DFT results

Benzaldehyde adsorbed on clean W(110) (1.13 nm² cell) was studied in r2SCAN+rVV10, where its nearest-neighbour distance from the molecule's O to surface W equals 1.97 Å, its nearest-neighbour distance from the molecule's C to surface W equals 2.17 Å, its maximum fractional increase in the molecule's O-C bond length upon adsorption equals 14 % and its q_Bader of the adsorbed molecule equals -1.85 e.